Simulation summary

In3AlP2Sb2 in Amm2, neutral P-on-Sb antisite (next to 2 Al and 2 In), 32-atom cell, from the pure elements by r²SCAN-L (remark: doubtful: it includes the strain energy of another functional's geometry) -> formation energy -0.28 eV
Ti4BN2 in Cmcm, neutral B vacancy, 42-atom cell, from the pure elements by GGA-PBEsol -> formation energy 1.91 eV
CsH6IrPb in P3m1, no. 156, neutral vacancy on the Pb sublattice (V_Pb), 72-atom cell, from the pure elements by HSE06 (remark: doubtful: it includes the strain energy of another functional's geometry) -> formation energy 2.44 eV
PtRh2V in Ama2, no. 40, neutral vacancy on the Rh sublattice (v_Rh) (next to 4 Pt, 4 Rh and 4 V), 32-atom cell, from the pure elements by PET-OMat-S (machine-learned potential) -> formation energy 1.94 eV
ordered HfSe1.5Te0.5 in C2/m, no. 12, neutral interstitial O (O_i), 24-atom cell, from the pure elements by rVV10 -> formation energy -1.88 eV
Ag3Au7 in P-1, no. 2, neutral vacancy on the Au sublattice (V_Au) (site 2 of 4), 30-atom cell, Ag-rich by HSE06 (remark: doubtful: it includes the strain energy of another functional's geometry) -> formation energy 0.73 eV
B2LaNi8Zr in P6/mmm, no. 191, neutral vacancy on the B sublattice (V_B), 36-atom cell, from the pure elements by rMS-RPBEl (remark: doubtful: it includes the strain energy of another functional's geometry) -> formation energy 1.11 eV
C4Hf5N in C2/m, no. 12, neutral interstitial O (O_i), 30-atom cell, from the pure elements by r²SCAN+D3(BJ)-ATM (remark: doubtful: it includes the strain energy of another functional's geometry) -> formation energy 1.12 eV